First-principles data

Task: estimate the r2SCAN ΔSCF on HSE06 geometries result for an Al atom (bonded to 4 O at 1.74 to 1.83 Å; 3.4 Å from the defect's centre; 1.9 Å into the amorphous Al2O3 from the interface at the N face (000-1) of Al0.25Ga0.75N) at an O vacancy (charge +2; 2.9 Å into the amorphous Al2O3 from the interface at the N face (000-1) of Al0.25Ga0.75N) in a stack of Al2O3 on Al0.25Ga0.75N(0001) (remark: atoms' shifts narrowly missed their lab check; one small model of the interface; the glass has partly ordered; includes a wider rearrangement of the stack; atoms move off their sites; the frozen core made Al's shifts 12% off in test molecules).
Answer: Al 2p chemical shift relative to the same atom in the absence of the defect 1.90 eV

Q: What does r2SCAN ΔSCF give for interstitial H adjacent to interstitial H in alpha-Al$_{2}$O$_{3}$ (charge +2, atom: Al with 6 O at 1.80 to 2.02 Å, part of the defect) (remark: such values missed their lab check, which had only other elements)?
A: The E$_{B}$(Al 2p) − E$_{B}$(Al 2p, perfect crystal) is 1.03 eV, the initial-state Al 2p binding-energy shift with respect to the pristine crystal is 1.10 eV and the screening contribution to the Al 2p binding-energy shift with respect to the pristine crystal is -0.07 eV.

Task: estimate the PBEsol ΔSCF on r2SCAN geometries result for S on N's site next to interstitial N in wurtzite AlN in P63mc (charge 0, atom: Al with 4 N at 1.86 to 2.31 Å and 1 S at 2.14 Å, 2.1 Å from the defect) (remark: such values missed their lab check, which had only other elements).
Answer: E$_{B}$(Al 2p) − E$_{B}$(Al 2p, perfect crystal) 0.14 eV

Q: What does HSE06 ΔSCF give for an Al atom (bonded to 6 O at 1.87 to 2.02 Å; 0.9 Å into the amorphous Al2O3 from the SiO2/Al2O3 interface nearest the channel's lower face) in a stack of Al$_{2}$O$_{3}$/SiO$_{2}$ on a (001)-oriented silicon substrate (remark: atoms' shifts narrowly missed their lab check; one small model of the interface; the frozen core made Al's shifts 12% off in test molecules)?
A: The ΔBE(Al 2p) vs. the amorphous Al$_{2}$O$_{3}$ interior mean is 0.29 eV.